Calculated properties

When a Ga atom (bonded to 5 O; 3.49 Å from the defect) at an O vacancy holding two H (charge 0; as two H on metals; the missing O was bonded to 3 Ga and 1 Zn; nearest metals Ga at 1.7 Å, Ga at 2.0 Å, Ga at 2.4 Å, Zn at 2.7 Å and Ga at 3.5 Å) in In-Ga-Zn oxide (amorphous, 1:4:1 metal atomic ratio) is calculated with r2SCAN (remark: not checked against measurements; a learned potential made the glass; with the core hole its sign may differ), the initial-state Ga 1s binding-energy shift (relative to its element's mean in the defect-free film) is -0.23 eV and the initial-state Ga 1s binding-energy shift (relative to the same atom without the defect) is 0.03 eV.
When potassium replacing gallium ($\mathrm{K_{Ga}}$) in β-gallium sesquioxide (at the Ga site with 6 O neighbors (average distance 2.00 Å), spin moment 1 μB in the -1 charge state and 0 μB in the -2 charge state) is calculated with HSE06 (remark: one charge is never the lowest (negative U); the host also self-traps holes; such energies were too low in their lab check), the vertical emission energy if radiative (hole capture at charge -2) is 0.59 eV and the vertical photoionization energy (hole release from charge -1) is 2.90 eV.
We ran PBEsol on rescaled r²SCAN geometries on one fluorine atom introduced into the amorphous Cu$_{50}$Ta$_{50}$ structure (averaged over cells, excluding ZPE) (remark: not checked against measurements; for H in metallic glasses such barriers are mostly above the measured ones; a learned potential made the glass) and found that its activation energy of permeation (per atom, from F2 gas) is -0.77 eV and its activation energy of diffusion is 1.48 eV.
When the reaction Si2H6* + F* → SiH3SiH2* + HF* on Si-terminated HfSi(210) (axes b < c < a) is calculated with optB88-vdW//rev-vdW-DF2 (remark: not checked against measurements; an adsorbate has partly split), the reaction energy (each species adsorbed separately) is 1.29 eV.
When the gas-phase ligand exchange Ru(acac)2(CO)2 + AlCl3 → Ru(acac)Cl(CO)2 + Al(acac)Cl2 (acac: acetylacetonate) is calculated with transition-state theory with Eckart tunneling on PBE0-D3(BJ)//ωB97X-D3(BJ) (ωB97X-V for some structures) (remark: not checked against measurements; in ωB97M-V at 300 °C it's limited by collisions, so only an upper bound; overstated, as the saddle lies below the reactants), the log10 of the rate constant in cm³ molecule⁻¹ s⁻¹ (100 °C, high-pressure limit) is -9.6, the log10 of the rate constant in cm³ molecule⁻¹ s⁻¹ (200 °C, high-pressure limit) is -9.6, the log10 of the rate constant in cm³ molecule⁻¹ s⁻¹ (300 °C, high-pressure limit) is -9.6 and the log10 of the rate constant in cm³ molecule⁻¹ s⁻¹ (400 °C, high-pressure limit) is -9.6.
When the band of the bend of OH bonded to Si (the highest in wavenumber of 3 such; one mode per cell) at the reacting site before the step O-Ru(C5H5)(CO)2* + H2O → O-Ru(OH)(CO)2* + CpH (earlier: RuCpEt(CO)2 binds at O-H and loses Et as C2H6) on (101) surface of α-cristobalite SiO$_{2}$ with 4.9 Q³ silanols/nm² (supercell cross-section 1.6 nm²) is calculated with r²SCAN+rVV10 (remark: such values missed their lab check in r2SCAN+rVV10), the harmonic wavenumber is 1090 cm-1 and the harmonic wavenumber with D in place of H is 817 cm-1.
We ran DD-PBE0 on one H sitting in an O vacancy of amorphous In-Y oxide having In:Y = 5:1 (site average, E$_{F}$ at the conduction-band edge, referenced to ½O$_{2}$ and ½H$_{2}$) (remark: a learned potential made the glass; not checked against measurements) and found that its formation energy (charge +1) is 3.53 eV.
We ran HISS on a pair made of nitrogen replacing oxygen and a missing oxygen atom ($\mathrm{N_{O}}$–$\mathrm{V_{O}}$) in c-diindium trioxide (spin magnetic moments of 1 and 0 μB in charge states +2 and +1, respectively, metastable in charge state +1) (remark: one charge is never the lowest (negative U); this method missed its lab check) and found that its transition level above valence band (+2/+1) is 1.86 eV and its transition level below conduction band (+2/+1) is 1.69 eV.